Computed values

- C₃₄H₄₄ in No. 2: HISS theoretical lowest direct bandgap 2.333 eV
- ZnNa₂SiS₄ in No. 7, in the unit cell of Ag₂ZnSiS₄: DFT-r2SCAN theoretical lowest direct bandgap 4.289 eV